Zn5MgS6 (space group Pmm2, #25) / PET-OMAD-S+D3(BJ) (machine-learned potential) / K0: 77 GPa